Q: What does DFT-PBE give for Ag2Cl5Na3 (space group C2/m)?
A: The lattice constant a is 13.14 Å, the lattice constant b is 4.031 Å, the lattice constant c is 9.802 Å, the density is 3.388 g/cm³, the mean distance to the nearest neighbour is 2.817 Å and the β of the conventional cell is 119.3 °.

Task: estimate the DFT-PBE result for Mg2ZnO3 (space group P-3m1).
Answer: lattice constant a 3.028 Å, lattice constant c 7.395 Å, density 4.580 g/cm³, mean distance to the nearest neighbour 2.128 Å, shortest distance from Mg to its first shell of neighbours 2.116 Å and longest distance from Mg to its first shell of neighbours 2.134 Å